crystal  symmetry  theory  magnetization M [μB per atom]
monoclinic Cu(NH3)2Br  C2/c, no. 15  r²SCAN+rVV10  0.0